Simulation summary

InAgAsCl (P3m1, no. 156), +1% equibiaxial strain in (0001) by PET-MAD-S 1.6 (machine-learned potential) → V/N 28.3 Å^3/atom
Heusler GaMnCo$_{2}$ (Fm$\bar{3}$m, no. 225) by DFT (PBEsol) → electronic DOS in a window of about ±0.2 eV centered on the Fermi energy 0.543 states/eV per atom, ⟨v$_{F}$⟩ 1.920 10⁵ m/s, electron spin polarization in an energy window around E$_{F}$ 76.17 %, Voigt–Reuss–Hill shear modulus 96.00 GPa, VRH-averaged elastic modulus E 251.3 GPa, elastic stiffness constant C$_{11}$ 278.1 GPa